First-principles data

Crystal  Symmetry  Case  Method  Result  experiment
orthorhombic perovskite calcium zirconate  -  -  r2SCAN  signed distance to the hull of all other phases (positive above) -20 meV/atom  -
Pd3Tl  Pmm2  -  r2SCAN  net spin moment 0.00 μ_B/atom  -
As2Ni4Zr  P42/mnm  interstitial carbon atom  LDA  binding energy (BE) of one additional C atom -2.38 eV; ΔV_rel(C_i) 9.1 Å³; change in the cell's net magnetic moment due to a single carbon interstitial 0.00 μB  -
As4CuFe3Mn4  P-42m  (001) surface, slab: large  RPBE  OH adsorption energy (RPBE) -0.32 eV; COOH adsorption energy (RPBE) -0.66 eV; difference in adsorption energies ΔΔE_ads(OH − COOH) at the RPBE level 0.34 eV  -
Cs2NaLi4SbTe2  P4/nmm  -  HSE06+D3  net spin moment 0.00 μ_B/atom  -
tellurium dioxide  I41/a  -  PBEsol  G 24 GPa; Young's modulus 60 GPa  TeO2 (P41212): Young's modulus = 45 GPa; TeO2 (tetragonal, P41212): shear modulus = 18.99 GPa (298 K, Hill average from single-crystal constants, ultrasonic pulse)
aluminum fluoride  P-1  -  r2SCAN  D_calc 3.20 g cm⁻³; cohesive energy (E_coh) 5.40 eV per atom  AlF3 (R-3c): cohesive energy = 5.35 eV per atom (heats of formation); AlF3 (trigonal, R-3c): density = 3.1 g/cm³
Pd29Tl7  Pmm2  -  r2SCAN  formation energy from the elements -0.17 eV per atom  -
AsLiO6Te  P42nm  -  HSE06  calculated minimum direct energy gap 2.74 eV; calculated SOC-corrected band gap 2.74 eV  -
Sb(BF4)F4  Cmcm  scheme: MBD-FI, parts: molecules  HSE06 without dispersion (on r2SCAN+rVV10's structures)  HSE06 lattice energy without dispersion correction -14.7 kJ mol⁻¹  -
Cs2NaGdH4F2  Imm2  -  r2SCAN+rVV10  cell volume per atom 19.1 Å3/atom  -
bismuth arsenide  R32  -  r2SCAN+D4  cell volume per atom 30.8 Å3/atom  -
rhodium vanadate  Cmcm  (001) surface  r2SCAN+U  surface energy per unit area 1.31 J/m²  -
O25Sr10V6  P-6  -  derived from HSE06, and from the study of self-trapping (r2SCAN, with the carrier's self-interaction removed), with any spin-orbit correction  calculated conduction band minimum relative to the small hole polaron level, with any spin-orbit correction to E_g 1.85 eV  -
Cm3TaO7  Ama2  -  r2SCAN  D_calc 10.82 g cm⁻³; signed distance to the hull of all other phases (positive above) -25 meV/atom; cohesive energy (E_coh) 7.04 eV per atom  -
AlGeMgO6Y  P21/c  -  r2SCAN  G 68 GPa; Young's modulus 172 GPa  -